Computed values

Sr2Ca3Zn2 (space group C2/m) by HSE06 (remark: doubtful: it includes the strain energy of another functional's geometry) -> formation enthalpy -0.09 eV atom⁻¹
In2Te4S (space group C2/m) by r²SCAN+D3(BJ) -> formation enthalpy -0.22 eV atom⁻¹
Pb12S10TeSe (space group C2/m) by PBEsol -> formation enthalpy -0.51 eV atom⁻¹
Pd2PtNiS8 (palladium platinum nickel sulfide) (space group C2/m) by rev-vdW-DF2 -> formation enthalpy -0.35 eV atom⁻¹
La2Cu2GeSn (space group P-6m2) by PBEsol -> formation enthalpy -0.62 eV atom⁻¹
intermetallic IrRhNi2Al4 (space group P4/mmm) by PET-OMat-S (machine-learned potential) -> formation enthalpy -0.82 eV atom⁻¹
HfSeHBr (space group R3m), two-dimensional structure, layer number N = 1 by HSE06+D3(BJ) (remark: doubtful: it includes the strain energy of another functional's geometry) -> formation enthalpy -1.25 eV atom⁻¹
Ba2CaLaTe4 (barium calcium lanthanum telluride) (space group P2/m) by BEEF-vdW -> formation enthalpy -1.71 eV atom⁻¹
intermetallic Ca3PbAg4Bi4 (space group Cm) by WC (remark: doubtful: it includes the strain energy of another functional's geometry) -> formation enthalpy -0.42 eV atom⁻¹
La3Ir3Ga2 (space group Cmcm) by r2SCAN -> formation enthalpy -0.80 eV atom⁻¹
HfZrTi2As2 (hafnium zirconium titanium arsenide) (space group Cmcm) by SCAN (remark: doubtful: it includes the strain energy of another functional's geometry) -> formation enthalpy -1.03 eV atom⁻¹
InGaSSe (space group Pmn21) by r2SCAN (remark: doubtful: it relaxed to a cell whose proportions differ from the given one's by over 8%) -> formation enthalpy -0.65 eV atom⁻¹
VO2 (vanadium oxide) (space group I4/m) by PBEsol -> formation enthalpy -2.38 eV atom⁻¹; vs measured: V2O4 (P21/c): formation enthalpy -342 kcal/mol (298 K)
In2Ge2O7 (space group Fd-3m) by HSE06 -> formation enthalpy -1.72 eV atom⁻¹
BaPd2SnSb (barium palladium tin antimonide) (space group P21/m) by WC (remark: doubtful: it includes the strain energy of another functional's geometry) -> formation enthalpy -0.81 eV atom⁻¹
intermetallic TiFePt2 (space group I4/mmm) by PBEsol -> formation enthalpy -0.71 eV atom⁻¹